BaRhO₂ in Cmcm was studied in HSE06, where its density of states within about 0.2 eV of the Fermi level equals 0.362 states/eV per atom.
Within r²SCAN+SOC, In₈SnPb in C2/m (biaxial ε∥ = -1.6%, (010) plane) is found to have a density of states within about 0.2 eV of the Fermi level of 0.420 states/eV per atom.
Sn₂Te₃ in P3̄m1 was studied in MACE-MPA-0 (machine-learned potential) (remark: doubtful: it includes the strain energy of another functional's geometry), where its formation energy equals -0.21 eV/atom.
Within HSE06, In₂Ga₃N₃Bi₂ in R3m is found to have a computed band gap of 0.00 eV.
SrCu₂Te₂ in I4/mmm was studied in PBEsol+SOC, where its computed band gap equals 0.23 eV.
Ag2In2SeSTe2 in P1 was studied in PBEsol (remark: without LO-TO splitting), where its highest zone-center phonon equals 284 cm-1.
Within PBEsol, CsAg2RhF6 in R-3 (+1.6% uniaxial strain along [11-20], other dimensions held) is found to have a static dielectric constant of 7.3.
Within LMBJ, HfAuGa in F4̄3m is found to have a computed smallest direct gap of 1.036 eV.
Within PBEsol, Mg₃Zn₃Se₅Te in P3m1 (remark: without LO-TO splitting) is found to have a highest zone-center phonon of 322 cm-1.
BNbO₄ in F4̄3m was studied in BLYP (remark: doubtful), where its electron effective mass equals 2.79 m_e.
PdSn₂ in Fm3̄m ([001] axis strained uniaxially by -3%) was studied in PBEsol, where its lowest optical phonon at the zone centre (negative if imaginary) equals 125.1 cm⁻¹.
Ge₆SiO₈ in F4̄3m was studied in MACE-MPA-0 (machine-learned potential), where its lowest optical phonon at the zone centre (negative if imaginary) equals -86.11 cm⁻¹.